{"formula": "corundum (Al2O3)", "case": "V_{O}, total spin moment of 1 μB in the -1 charge state and 0 μB in the -2 charge state", "xc": "DD-r2SCAN", "remark": "one charge is never the lowest (negative U); a lower electronic state was found; such values missed their lab check", "full width at half maximum of the emission band at 0 K for hole capture at charge -2 [eV]": 0.73}
{"formula": "Si(111):Br", "case": "reaction H(g) + Br* → HBr(g) (abstraction by a radical) at a surface Si atom, in-plane supercell area 1.15 nm²", "xc": "rev-vdW-DF2//r2SCAN+rVV10", "remark": "not checked against measurements", "adsorption energy before reaction, E(adsorbed) − E(separated) [eV]": -0.67, "E(separated products) − E(separated reactants) [eV]": -0.56, "reaction energy from separated reactants to adsorbed products, before desorption [eV]": -0.86, "energy of desorption of the gaseous product [eV]": 0.30}
{"formula": "monoclinic HfO2", "case": "Ni_{i}, charge state +2", "xc": "DFT (r2SCAN)", "Bader charge of one O atom 3.4 Å from the defect center [e]": -1.36, "q_Bader(O) averaged over 2 atoms 4.1 Å from the defect center [e]": -1.34}
{"formula": "AlHMe2 adsorbed on bare Ir(111)", "case": "adsorbed without dissociation, 0.98/nm²", "xc": "r2SCAN+rVV10", "remark": "at best metastable, as a reacted form is lower in r2SCAN+rVV10", "deformation energy of the substrate [eV]": 0.04, "deformation energy of the adsorbate [eV]": 0.17, "E_int between the deformed adsorbate and surface [eV]": -0.73, "E_ads,nl (nonlocal dispersion part of the adsorption energy) [eV]": -0.37}
{"formula": "beta-N4Si3", "sg": "P63/m", "case": "Re_{Si}, total spin moment of 0 μB in the -3 charge state and 1 μB in the -4 charge state", "xc": "hybrid DFT (HSE06)", "remark": "one charge is never the lowest (negative U); an unsure charge correction", "offset ΔQ of the potential energy curve minima for charge states -3 and -4 [amu^½ Å]": 1.90, "largest atom displacement on changing charge state, -3/-4 [Å]": 0.25}
{"formula": "the gas-phase reaction NbH3Cp2 → NbH2Cp2 + H", "xc": "a collision-limit estimate on CCSD(T)//PBE0-D3(BJ) with Lindemann falloff", "remark": "not checked against measurements", "log10 of the upper-bound rate coefficient in s⁻¹ (300 °C, 100 Pa N2 buffer gas)": -6.7}
{"formula": "gaseous GeF4(NHMe2)", "xc": "PBE0-D3(BJ)", "electric dipole moment [D]": 6.90, "HOMO level [eV]": -9.59, "calculated E_gap (HOMO-LUMO) [eV]": 8.72, "zero-point vibrational energy (ZPVE) [kJ mol⁻¹]": 280.1, "absolute entropy at 298 K (standard state) [J/(mol K)]": 413, "harmonic frequency of the strongest IR band [1/cm]": 715}
{"formula": "bare W(110)", "case": "reaction Mo(NtBu)2(NMe2)2 → Mo(NtBu)2(NMe2)* + NMe2* (Mo(NtBu)2(NMe2)2 = bis(tert-butylimido)bis(dimethylamido)molybdenum) at a full inhibitor layer of butanethiol (bound by BuSH → C4H9* + S* + ½ H2; 2.7 per nm²), less one molecule per cell,, 1.48 nm² cell", "xc": "r2SCAN+rVV10", "Mo–N distance between the reacting atoms in the transition state [Å]": 2.33, "Mo–W distance between the reacting atoms in the transition state [Å]": 3.29, "N–W distance between the reacting atoms in the transition state [Å]": 2.61}
{"formula": "surface dissociation step AlHI* + * → AlI* + H* on Al/Ir-terminated IrAl(110)", "xc": "harmonic transition-state theory on optB88-vdW//rev-vdW-DF2", "remark": "the same calculation in rev-vdW-DF2 missed its lab check on barriers; a bond is so stretched that an adsorbate may be little more than its pieces", "log10(kf/s⁻¹) at 200 °C": 12.0, "log10(kf/s⁻¹) at 300 °C": 12.2, "log10(kf/s⁻¹) at 400 °C": 12.3}
{"formula": "gaseous GeMe3(OAc)⁻", "case": "doublet, in loosely held pieces, anion of: (acetato)trimethylgermane", "xc": "ωB97X-D3(BJ)", "remark": "the ion is at best metastable", "vibrational zero-point energy [eV]": 4.325}
{"formula": "rutile-structured TiO2 with 2 yttrium substituted for titanium and 1 missing oxygen atom per 8 formula units", "case": "lowest-energy config. found, fully strained (101) epi film on SnO2, SG P1", "xc": "HSE06 on r2SCAN+rVV10 geometries", "remark": "not checked against measurements", "calculated Eg [eV]": 4.16}
{"formula": "amorphous In-Zn oxide (In:Zn = 1:5)", "case": "H atom (neighbours Zn at 1.58 Å (which has 3 O), Zn at 1.78 Å (4 O); nearest O at 2.45 and 2.73 Å; H at 2.12 Å) at an O vacancy holding two H (charge 0; as two H on metals; the missing O was bonded to 1 In and 3 Zn; nearest metals Zn at 2.0 Å, Zn at 2.1 Å, In at 2.4 Å, Zn at 2.6 Å and Zn at 2.6 Å)", "xc": "DFT (r2SCAN)", "remark": "such values missed their lab check, which had only other elements; a learned potential made the glass", "C_Q(²H) [MHz]": 0.056, "η (EFG)": 0.69}
{"formula": "interstitial H in amorphous In-Ga-Zn-O with an In:Ga:Zn atomic ratio of 2:1:3", "case": "mean over 4 sites with 1 In around the site, Fermi level at the conduction band minimum, against ½H2", "xc": "hybrid DFT (HSE06)", "remark": "a learned potential made the glass; not checked against measurements", "q = -1 formation energy (hydride-only data for q = -1) [eV]": 1.28}
{"formula": "wurtzite-type AlN with lanthanum substituted on 16.7% of the cation sites", "case": "(0001) monodomain film, in-plane biaxial strain -2%, a single quasi-random Al40La8N48 configuration", "xc": "r2SCAN+rVV10", "remark": "this method missed its lab check", "substrate-clamped piezoelectric constant d33,f in the out-of-plane direction [pm/V]": 2.61}
{"formula": "Si-doped Σ7 (0001) twist grain boundary of hcp Ru", "case": "substitutional (Ru replaced), solute loading 2.26 atoms per nm²", "xc": "PBEsol + Landauer transport", "remark": "the same calculation in r2SCAN missed its lab check on pure metals' clean boundaries; the solute changed the boundary's structure; may not be converged", "segregation-induced change in GB specific resistance [fΩ m²]": 0.031, "AR [fΩ m²]": 0.656, "average probability of electron reflection [%]": 52.4, "area-normalised Landauer conductance, G/A [×10¹⁵ S/m²]": 0.7981}
{"formula": "Σ5(310)[001] symmetric tilt GB in fcc Al", "xc": "r2SCAN + Landauer transport", "remark": "this method missed its lab check", "AR [fΩ m²]": 0.349, "average probability of electron reflection [%]": 33.4, "area-normalised Landauer conductance, G/A [×10¹⁵ S/m²]": 0.9575}
{"formula": "amorphous multicomponent oxide with In, Ga and Zn cations in a mole ratio of 4:2:3", "case": "O atom (bonded to 2 In and 1 Zn; 1.86 Å from the defect) at interstitial H (charge +1; as a hydroxyl; nearest metals Zn at 2.4 Å, Zn at 2.5 Å, Zn at 2.6 Å, In at 2.8 Å and In at 3.6 Å)", "xc": "DFT (r2SCAN)", "remark": "not checked against measurements; a learned potential made the glass; includes a lasting rearrangement of the glass; without the cell's charged background, about 0.2 eV higher per unit of positive charge; with the core hole its sign may differ", "initial-state O 1s binding energy relative to the average for oxygen in the defect-free film [eV]": -0.30, "initial-state O 1s core-level shift (CLS) from the same atom's binding energy in the pristine structure [eV]": -0.10}
{"formula": "reaction cyclo[C(CHC)CCCHCH]* → cyclo[CCCCHCH]* + CHC* on Al-terminated RuAl(100)", "xc": "rev-vdW-DF2", "remark": "not checked against measurements", "reaction energy relative to isolated adsorbed species, without coadsorbate interactions [eV]": 1.17}
{"formula": "Si2Ti", "sg": "Fddd", "case": "one N atom captured by the Ti monovacancy, N coordinated by 2 Si", "xc": "DFT (r2SCAN)", "net Bader charge of nitrogen [e]": -2.08, "nitrogen atomic volume V from Bader partitioning [Å³]": 14.1}
{"formula": "single Si adatom on clean NiSi(010) (Pnma setting with b as the shortest axis)", "xc": "transition-state theory on rev-vdW-DF2 with r2SCAN+rVV10's prefactor", "remark": "the same calculation in r2SCAN+rVV10 missed its lab check on barriers; the thin slab distorts; the surface is metastable, as it has a lower form", "site-to-site jump frequency per path along the second-easiest direction at 25 °C [s⁻¹]": 2.4e-06, "site-to-site jump frequency per path along the second-easiest direction at 100 °C [s⁻¹]": 0.013, "site-to-site jump frequency per path along the second-easiest direction at 250 °C [s⁻¹]": 220, "site-to-site jump frequency per path along the second-easiest direction at 400 °C [s⁻¹]": 50000}
{"formula": "zinc-blende AlP", "sg": "F-43m", "case": "In on Al's site, neutral", "xc": "DFT (r2SCAN)", "In–P distance to the 4 nearest P neighbors [Å]": 2.52, "In–P stretching force constant for the 4 nearest P neighbors [eV/Å²]": 6.4}
{"formula": "the gas-phase reaction Se(OtBu)2 + NH3 → Se(NH2)(OtBu) + tBuOH", "xc": "CCSD(T)//PBE0-D3(BJ)", "remark": "not checked against measurements", "reaction enthalpy at 298 K [kJ mol⁻¹]": 0.3}
{"formula": "gaseous Co(SiH3)", "case": "name: (silyl)cobalt", "xc": "CCSD(T)//ωB97X-D3(BJ)", "remark": "not checked against measurements; a ground state's spin is unsure", "AEA [eV]": 0.81, "E(neutral) − E(anion) at the anion's equilibrium geometry [eV]": 1.05}
{"formula": "*SiH2 → *SiH + *H on t-WSi2(112) (tetragonal phase, Si-terminated)", "xc": "optB88-vdW//rev-vdW-DF2", "remark": "the same calculation in rev-vdW-DF2 missed its lab check; the barrier may be too low, as DFT didn't follow the whole path", "forward barrier Ea,fwd, referenced to the adsorbed reactant [eV]": 0.60}